crystal	case	functional	remark	minimum bond distance r_min(Ta–N) [angstrom]	maximum Ta–N bond length [angstrom]	surface–adsorbate Ta–N bond length [angstrom]
clean, distorted cubic TaN(100) surface	surface Ta atom (bonded to 5 N, and to N of the adsorbate; 0.6 Å below the adsorbate-free surface's top heavy atom) beside intact adsorbed pyrrole, at a coverage of 0.65/nm²	r²SCAN+rVV10	the thin slab distorts; the surface is metastable, as it has a lower form	2.20	2.29	2.27